HISS gives Cr on Hf's site in monoclinic HfO2 [P21/c] (net spin 2 μB at charge 0 and 3 μB at charge -1) (remark: this method missed its lab check) a trap level Et − Ev (-1/0) of 1.62 eV and a trap depth Ec − Et (-1/0) of 4.96 eV.